Simulation summary

formula & system & theory & remark & r(Zn-Br) at the TS, bond formed [Å] & r(S-H) at the TS, bond formed [Å] & interatomic Br-H distance in the activated complex (bond cleaved by the reaction) [Å] & S–Zn separation at the saddle point (shortest of 3 bonds broken in the reaction) [Å] & length of the longest of 3 scissile S-Zn bonds in the transition-state geometry [Å] & minimum possible magnitude of the TS imaginary frequency [cm-1] \\
\hline
zinc-blende-structure ZnS(110), clean & etch step *Zn + *SH + HBr(g) → *Zn-Br + H2S(g) (HBr turning SH into H2S; once the site has reacted with 1 HBr), 1.22 nm^2 surface supercell & r²SCAN+rVV10 & the saddle may be that of another motion & 4.04 & 1.35 & 2.68 & 2.35 & 4.07 & 30 \\